[PBEsol] Pt5Se8Te2 (P3m1), As substituting for Se (site 5 of 8), 1 in 24: density of states within about 0.4 eV of the Fermi energy = 0.306 states/eV per atom
[HSE06] tetragonal As2Cu4Sr (P4_2/mnm), neutral Cu vacancy, 28 atoms per supercell: density of states within about 0.4 eV of the Fermi energy = 0.159 states/eV per atom